Simulation summary

thermal ALD of Pt on Pt(111) from Pt(CH3)3Cp, then O2, then CH3OH, doses: 10 Pa for 2 s then 100 Pa for 10 s then 100 Pa for 10 s, with 5 s purges
functional: a mean-field microkinetic model on r²SCAN+rVV10//rev-vdW-DF2 (worse than guessing on published processes)
remark: this model missed its lab check; depends on steps whose barriers are unknown; the precursor already loosens a ligand as it lands; the model has no sink for the precursor's carbon, so any that stays limits growth; self-limited growth
net per-cycle Pt growth at 400 °C: 2.2 atoms/nm²

thermal ALD of PtSi on Si-terminated PtSi(011) (axes b < a < c) from Pt(MeCp)(CH3)3, then SiCl4, then H2, doses: 10 Pa for 2 s then 100 Pa for 10 s then 100 Pa for 10 s, with 5 s purges
functional: a mean-field microkinetic model on rev-vdW-DF2 (worse than guessing on published processes)
remark: this model missed its lab check; growth from the precursor alone may be false; the model has no sink for the precursor's carbon, so any that stays limits growth; saturation is unsure, as dense layers rebuild the surface; no growth of PtSi; that may be false, as this functional puts deposition too far uphill
net per-cycle Pt growth at 200 °C: 0.00 atoms/nm²
net per-cycle Si growth at 200 °C: 0.00 atoms/nm²